Simulation summary

| compound | system | theory | remark | result |
|---|---|---|---|---|
| interstitial O near SiO2 on Si-strained Si0.75Ge0.25(001) | 0.1 Å into the Si0.75Ge0.25 from interface 1, bonded to 2 Si at charge 0, bonded to 2 Si at charge -2 | r2SCAN | one site in one model; a metastable level in HSE06; its rebonding leaves an atom further out short of a bond; the same calculation in HSE06 missed its lab check | thermodynamic charge transition level ε(-1/-2) referenced to the Si0.75Ge0.25 valence band maximum 0.53 eV |
| Hf on Si's site near the interface of pseudomorphic Si0.75Ge0.25 on Si(001) | 2.1 Å into the Si0.75Ge0.25 from interface 1, at a site bonded to 4 Si | r2SCAN | one site in one model; one charge is only metastable; includes a wider rearrangement of the stack | thermodynamic charge transition level ε(+2/0) referenced to the Si0.75Ge0.25 valence band maximum -0.41 eV |